According to DFT-r2SCAN, the H-terminated diamond(100)–Al interface has an interface energy per unit area of 1.16 J/m2. According to DFT-r2SCAN, NbN on H-terminated diamond(001) has an interface energy per unit area of 1.67 J/m2.